Compound & Space group & Theory & Remark & Magnetic moment per atom [μB per atom] \\
\hline
HfIrPt & P6$_3$/mmc, hexagonal & DFT-PBE & - & 0.00 \\
CoMnVO4 & Imma & r²SCAN+U & - & 0.00 \\
KVCl$_3$ & P$\bar{1}$, triclinic & r²SCAN+rVV10 & - & 0.00 \\
Zn$_2$P$_2$S$_6$ & C2/m, monoclinic & r²SCAN+D4 & - & 0.00 \\
VP$_2$O$_7$ & Fdd2, orthorhombic & DFT-PBE & - & 0.00 \\
TiReO4 & Cmmm, no. 65 & DFT-r2SCAN & - & 0.00 \\
Mo$_6$Cr$_2$CN & Fm$\bar{3}$m, cubic & DFT-r2SCAN & - & 0.00 \\
olivine-type Mg$_2$SiS$_4$ & - & r²SCANh & - & 0.00 \\
cubic Zn(CN)$_2$ & P$\bar{4}$3m, cubic & DFT-r2SCAN & - & 0.00 \\
Li$_2$O$_2$ & P2$_1$/c, monoclinic & DFT-r2SCAN & - & 0.00 \\
double perovskite BaNdMn$_2$O$_6$ & - & DFT-r2SCAN & 4f moments left out & 0.70 \\
W$_3$O$_4$F$_{10}$ & P1, triclinic & r²SCAN+D4 & - & 0.00 \\